At the optB88-vdW//rev-vdW-DF2 level, the reaction Mo(N(CH3)2)* → Mo* + N(CH3)2* on Mo(110) precovered with 10.7 O per nm² (periodic surface cell of 1.12 square nanometres) (remark: the same calculation in rev-vdW-DF2 missed its lab check on clean surfaces' barriers; the layer has a lower arrangement that the search missed; the barrier may be too high, as the path starts above the reactants' lowest state; the layer rearranges into a higher form than its reference, and a lower one may exist) shows a reverse activation barrier from the separately adsorbed products of 1.17 eV and an energy of the transition state less that on the clean surface, both relative to the gas of 1.32 eV. At the r2SCAN-D4//ωB97X-D3(BJ) level, the gas-phase dissociation GaH3(NH3) → GaH3 + NH3 (remark: not checked against measurements) shows a bond dissociation energy at 0 K of 0.89 eV. According to HSE06 hybrid DFT, a Sn monovacancy in rutile tin(IV) oxide (charge -2, spin 1, about Ci symmetry, nucleus: Sn with 6 O at 1.96 to 2.10 Å, 3.83 Å from the atom with the most spin, mean of 2 alike) (remark: this charge is never the stable one; the isotropic part lacks core polarization) has an isotropic ¹¹⁹Sn hyperfine coupling a of 7.55 MHz and an axial ¹¹⁹Sn hyperfine coupling b (A∥ = a + 2b) of -0.24 MHz. At the r2SCAN-D4//ωB97X-D3(BJ) level, Cl⁻ formation from gas-phase PbCl by electron attachment with loss of atomic Pb (remark: not checked against measurements; an atom's spin-orbit lowering may be too small) shows a thermochemical threshold energy at 0 K of -0.21 eV. At the PBE0-D3(BJ) level, the gas-phase reaction Ti(NMe2)3(OSiH3) → Ti(NMe2)3 + OSiH3 shows a Ti-O distance to the leaving ligand in the reactant of 1.843 Å, a total Wiberg-Mayer bond order to the leaving ligand of 0.78, a relaxed force constant of the bond that breaks of 318 N/m, a Bader charge on the leaving ligand in the reactant of -0.69 e and an electronic dissociation energy to unrelaxed fragments of 555 kJ/mol. At the DD-RSH-CAM level, a Pb dopant on a W site in 2H-tungsten(IV) selenide shows a distance from the Pb atom to its nearest neighbour, Se (charge +1) of 2.70 Å, a displacement of the Pb atom from the lattice site (charge +1) of 0.10 Å, a distance from the Pb atom to its nearest neighbour, Se (charge 0) of 2.70 Å, a displacement of the Pb atom from the lattice site (charge 0) of 0.08 Å, a distance from the Pb atom to its nearest neighbour, Se (charge -1) of 2.68 Å and a displacement of the Pb atom from the lattice site (charge -1) of 0.18 Å. According to r2SCAN+rVV10, an orthorhombic (Pca2_1) Hf0.5Zr0.5O2(001) ferroelectric capacitor with Mo(110) electrodes at zero bias (8 cation planes thick, ordered alloy, bcc Mo strained to fit the film, abrupt single-domain model, polarization counted from cubic fluorite, with 1/6 O removed for each outermost cation at its top interface, polarized toward the top interface, at the interface that the polarization points away from) (remark: not checked against measurements) has an areal density of contacts from the film's O to the electrode's Mo of 18.9 per nm², a shortest length of contacts from the film's O to the electrode's Mo of 2.07 Å, a mean length of contacts from the film's O to the electrode's Mo of 2.18 Å, an areal density of contacts from the film's Zr to the electrode's Mo of 13.9 per nm², a shortest length of contacts from the film's Zr to the electrode's Mo of 2.94 Å and a mean length of contacts from the film's Zr to the electrode's Mo of 3.41 Å. According to optB88-vdW//r2SCAN+rVV10, the reaction O-H* + HfCp2Cl2 → O-Hf(C5H5)Cl2* + CpH (HfCp2Cl2 = dichlorobis(cyclopentadienyl)hafnium) at a full inhibitor layer of acetylacetone (enol) (bound by Hacac + OH* → C5H7O2* + H2O; 3.3 per nm²) on amorphous HfO2 with 6.7 OH per nm² (1.19 nm² cell) (remark: not checked against measurements; from a constrained structure, not a true saddle; one patch of a glass that a learned potential made) has a transition-state energy (relative to the separated reactants) of 3.09 eV, an activation barrier (from the adsorbed state) of 4.02 eV and a shift of the transition-state energy by the inhibitor (inhibited less uninhibited surface, each at its best site) of 3.82 eV. At the r2SCAN meta-GGA level, amorphous Zr2Al2O7 with one added Li atom (q = 0, cell-to-cell mean) (remark: not checked against measurements; a learned potential made the glass; a lower path may be missing; charge or spin leaves the guest in some cells) shows a barrier to migrate 10 Å from its lowest site of 1.95 eV. According to rev-vdW-DF2, the band of the scissor of NH2 bonded to Si (6 modes per cell) at the reacting site before the step N-MoF5* + N2H4 → N-MoF4(NHNH2)* + HF (earlier: MoF6 binds at N-H and loses F as HF; one surface proton had also moved) on β-Si3N4(0001) with 6.0 NH2 and 6.0 NH per nm² (1.5 nm² cell) (remark: such values missed their lab check in r2SCAN+rVV10) has a harmonic wavenumber (intensity-weighted mean) of 1501 cm-1. At the rev-vdW-DF2 level, the reaction W(CH3)2* → W(CH3)* + CH3* on Si-terminated tetragonal WSi2(112) (remark: this method puts whole depositions too far uphill) shows a reaction energy (each species adsorbed separately) of -0.57 eV. According to RPBE//rev-vdW-DF2, the dissociation step *CH2C(O)O → *CH2 + *CO2 on the (0001) facet of Ru (remark: not checked against measurements) has a reaction energy (each species adsorbed separately) of 0.34 eV. At the ωB97M-V//ωB97X-D3(BJ) level, the gas-phase dissociative ionization e⁻ + n-C5H12 → CH3CH2CH2CH2CH2 + H⁺ + 2 e⁻ (parent molecule: pentane) shows a thermochemical threshold energy at 0 K of 17.75 eV. At the PBE0-D3(BJ) level, the gas-phase reaction BCl(OH)2 → BCl(OH) + OH (remark: not checked against measurements) shows a bond dissociation enthalpy at 298 K of 597.8 kJ/mol and a reaction entropy at 298 K and 1 bar of 169 J/(mol K). According to r2SCAN-D4/SMD//B3LYP-D4, Ta–O bond cleavage in TaO(OH)2-OTaO(OH)2 (a cluster model of Ta2O5) by H2O2 in aqueous solution with the reagent's O–O bond left intact (explicit solvation by 3 further H2O, 1 mol dm⁻³ etchant, mechanism in which the metal first coordinates the new ligand) (remark: this method missed its lab check; in ωB97M-V/SMD it lies below a neighboring minimum, so is no barrier from that side; includes the metal's uptake of water; the metal may hold too few waters; forms with a further bridge, which can be much lower, were left out) has a Gibbs energy of the second transition state relative to the separated reactants (H transfer, 25 °C) of -69.7 kJ/mol. At the HISS level, a regular Si-O bond near the interface of SiO2 on Si0.75Ge0.25(001) strained to Si (0.6 Å into the Si0.75Ge0.25 from interface 1, total charge 0, reaction: Si-O + H2O → Si-OH + H-O) (remark: one path at one site in one model; the products have a lower arrangement; not checked against measurements) shows an energy of the final state relative to the neutral site alone and H2O in the gas of 1.51 eV. According to scalar-relativistic r2SCAN, the isolated neutral La–Tl diatomic system (Φ = V/VC, with VC the bare-nucleus Coulomb repulsion, lowest electronic state found) (remark: not checked against measurements; r2SCAN's free La atom has a configuration that isn't the lowest in CCSD(T); lacks spin-orbit coupling, which matters here) has a screening function (1.2 Å apart) of 0.00281, a screening function (1.3 Å apart) of 0.00204, a screening function (1.4 Å apart) of 0.00151, a screening function (1.5 Å apart) of 0.00111, a screening function (1.6 Å apart) of 0.000825 and a screening function (1.8 Å apart) of 0.000440. At the rev-vdW-DF2 level, NO precursor or reactant on an unpassivated cubic TaN (100) surface, distorted (molecular adsorption, coverage 0.65 nm⁻²) (remark: the same calculation in r2SCAN+rVV10 missed its lab check; the thin slab distorts; the surface is metastable, as it has a lower form; a bond of the surface opens) shows an adsorption energy (negative if bound) of -3.03 eV. At the G0W0@r2SCAN + r2SCAN relaxation energies level, a B interstitial in HfSiO4 (hafnium(IV) silicate) (I4_1/amd) (remark: a lower state may be missing; a charge may not be stable; the host's gap may be too narrow; not converged with the cell's size; not checked against measurements) shows a transition level above valence band (-1/-2) of 6.52 eV and a transition level above valence band (-2/-3) of 6.33 eV. At the ωB97M-V/C-PCM//B3LYP-D4 level, the aqueous cleavage of the Si-F bond of SiF3-F by H3PO4 (3 further explicit waters, etchant at 1 mol/L, associative path) (remark: this method missed its lab check) shows a Gibbs energy of the reactant complex relative to the separated reactants (25 °C) of 36.7 kJ/mol, a Gibbs energy of the first transition state relative to the separated reactants (Si-O forms and H transfer, 25 °C) of 46.0 kJ/mol, a Gibbs energy of the first intermediate relative to the separated reactants (adduct, 25 °C) of 0.0 kJ/mol, a Gibbs energy of the second transition state relative to the separated reactants (Si-O forms, 25 °C) of 12.5 kJ/mol, a Gibbs energy of the second intermediate relative to the separated reactants (adduct, 25 °C) of -17.5 kJ/mol and a Gibbs energy of the third transition state relative to the separated reactants (Si-F breaks and H transfer, 25 °C) of 38.3 kJ/mol. According to LAK ΔSCF on r2SCAN geometries, an O atom (neighbours Zn at 1.97 Å (which has 4 O), Zn at 2.01 Å (3 O), Zn at 2.03 Å (4 O), In at 2.17 Å (6 O); 3.1 Å from the defect) at an O vacancy (charge 0; the missing O was bonded to 1 Ga and 2 Zn; nearest metals Ga at 1.5 Å, Zn at 1.6 Å, Zn at 2.0 Å, Zn at 3.5 Å and Zn at 3.6 Å) in amorphous 1:1:2 indium-gallium-zinc oxide (remark: not checked against measurements; a learned potential made the glass) has a core-level O 1s binding-energy shift (relative to its element's mean in the defect-free film) of -0.23 eV. At the scalar-relativistic CCSD(T) level, an isolated pair of neutral Be and Lu atoms (lowest electronic state found, relative to the separate atoms) (remark: not checked against measurements) shows an interaction energy (2.4 Å apart) of -0.272 eV. According to HSE06 hybrid DFT, W on In's site with added H near the interface of amorphous HfO2 on amorphous In3GaZn2O8 (1.3 Å into the amorphous In3GaZn2O8 from interface 1) (remark: one site in one model) has a net spin moment (charge state +1) of 1 μB and a largest Hirshfeld spin of one atom, on W (charge state +1) of 0.75 μB. According to rev-vdW-DF2//r2SCAN+rVV10, the etch step (*Ge)2SiF2 + F2(g) → (*Ge)SiF3 + *GeF (F2 breaking the Si-Ge back bond; once the site has reacted with 1 F2; Ge in place of three of the site's Si neighbours) on Si(100)-(2×1):F with one F on each dimer atom (in-plane supercell area: 1.18 nm2) (remark: not checked against measurements) has a reaction energy (from the separated reactants to the product, at the best site found) of -6.81 eV. According to r2SCAN+rVV10//rev-vdW-DF2, adsorbed CNC(CH3)NC on Ni(111) (remark: the same calculation in rev-vdW-DF2 missed its lab check) has a formation energy (against CH4(g), NH3(g) and H2(g)) of 5.89 eV. According to rev-vdW-DF2, an ordered monolayer of the phosphonic acid C11H25O3P (R-PO(OH)2 → RPO3H* + ½ H2, R = undecyl) on clean W(110) (molecular coverage 3.54 nm⁻², 1 per periodic cell) has a number of gauche bonds in the tails of 0 per cell, a mean number of bonds to the surface of 2 per molecule and a mean bond length from the molecule's O to the surface's W of 2.14 Å. According to r2SCAN + spin-orbit coupling + Boltzmann transport with a constant mean free path, Nb2Te3 (C2/m) (r2SCAN-optimized geometry with lattice parameters b < c < a) (remark: the same calculation in r2SCAN missed its lab check; without dispersion, so weakly bound layers or chains may lie too far apart; the mean Hall coefficient's sign depends on the scattering that is assumed; so anisotropic that a polycrystal's value can lie far from the mean) has an ordinary weak-field Hall coefficient at 295 K (negative if electron-like) (averaged over directions) of 6.56 ×10⁻¹⁰ m³/C. According to RPBE, a regular In–O bond near the a-SiO2/a-InGaZnO4 interface (model 2) (0.4 Å into the amorphous SiO2 from interface 1, total charge 0, reaction: In-O + H2O → In-OH + H-O) (remark: one path at one site in one model; the bonds that change differ from those named; an end point may not be fully relaxed; not checked against measurements) has an energy of the transition state relative to the neutral site alone and H2O in the gas of 2.42 eV. According to DD-r2SCAN, a Ti dopant on an Al site in wurtzite aluminium nitride (most stable geometry for each charge state) (remark: not checked against measurements) has a lowest principal value of the elastic dipole (positive if it expands the crystal) (charge -1, Fermi level at the valence band top) of 0.3 eV, a middle principal value of the elastic dipole (positive if it expands the crystal) (charge -1, Fermi level at the valence band top) of 17.1 eV and a highest principal value of the elastic dipole (positive if it expands the crystal) (charge -1, Fermi level at the valence band top) of 17.1 eV. At the r2SCAN-D4//PBE0-D3(BJ) level, the gas-phase reaction P(SiH3)Cl2 → PCl2 + SiH3 shows a bond dissociation enthalpy at 298 K of 231.4 kJ/mol. At the r2SCAN with HSE06 band edges + a polaron self-interaction correction level, Li on Ga's site in ZnInGaO4 (R3m) (with the pure elements as reservoirs) (remark: not checked against measurements) shows a formation energy with Fermi level in mid gap of 3.32 eV and a most stable charge with Fermi level in mid gap of -1 e. At the B2GP-PLYP-D3(BJ)//ωB97X-D3(BJ) level, the gas-phase dissociative ionization e⁻ + BMe2(OCH2CF3) → BMe(OCH2CF3)⁺ + CH3 + 2 e⁻ (remark: not checked against measurements) shows a thermochemical threshold energy at 0 K of 10.40 eV.